Simulation summary

Q: What does r²SCAN molecular dynamics give for the recoil ejection of SiHF from the surface of Si0.5Ge0.5(100)-(2×1), with one H on each dimer atom, then modified (added HF: 3.3 per nm²) (kick along the outward normal to the group SiHF as a whole, which has 2 Si-Ge bonds to the surface and whose Si lies 3.13 Å below the highest atom, 1.22 nm² cell at 0 K, one trajectory after a recoil of 5.479 eV)?
A: The magnetic moment within the SiHF's atomic spheres (at 11.8 fs) is 0.00 μB, the magnetic moment within the SiHF's atomic spheres (at 23.8 fs) is 0.00 μB, the magnetic moment within the SiHF's atomic spheres (at 40.3 fs) is 0.00 μB, the magnetic moment within the SiHF's atomic spheres (at 65.8 fs) is 0.18 μB, the magnetic moment within the SiHF's atomic spheres (at 106.3 fs) is 0.00 μB and the magnetic moment within the SiHF's atomic spheres (at 154.28 fs) is 0.00 μB.